{"formula": "SnGeSi", "sg": "Imm2", "case": "+3% [100] uniaxial strain, lateral dimensions fixed", "xc": "PBE", "theoretical band gap [eV]": 0.00}
{"formula": "MnSn2", "sg": "I4/mcm", "xc": "PBEsol", "theoretical band gap [eV]": 0.00}